Calculated properties

Task: estimate the r2SCAN+rVV10 result for AuGeTe (space group P21/c).
Answer: wavelength of the dip in R(λ) 670 nm and dip reflectance 51 %

Q: What does r2SCAN meta-GGA give for Zn<sub>11</sub>NiMg (space group C2/m)?
A: The wavelength of the dip in R(λ) is 560 nm and the dip reflectance is 68 %.

Q: What does r2SCAN meta-GGA give for CuPd<sub>9</sub>Sc<sub>2</sub> (space group P4/mmm)?
A: The wavelength of the dip in R(λ) is 670 nm and the dip reflectance is 47 %.

Q: What does r2SCAN+rVV10 give for ZrY<sub>2</sub>Te<sub>4</sub> (space group C2/m)?
A: The wavelength of the dip in R(λ) is 540 nm and the dip reflectance is 30 %.

Q: What does r2SCAN meta-GGA give for Co2GaGe (space group P4/mmm)?
A: The wavelength of the dip in R(λ) is 740 nm and the dip reflectance is 44 %.

Q: What does r2SCAN meta-GGA give for In<sub>2</sub>Zn<sub>9</sub>Y<sub>3</sub> (space group Immm)?
A: The wavelength of the dip in R(λ) is 410 nm and the dip reflectance is 50 %.

Task: estimate the r2SCAN meta-GGA result for In<sub>3</sub>MgLa<sub>2</sub> (space group Fmmm).
Answer: wavelength of the dip in R(λ) 390 nm and dip reflectance 45 %

Task: estimate the r2SCAN meta-GGA result for AlPd<sub>2</sub>Zr<sub>2</sub> (space group C2/c).
Answer: wavelength of the dip in R(λ) 440 nm and dip reflectance 42 %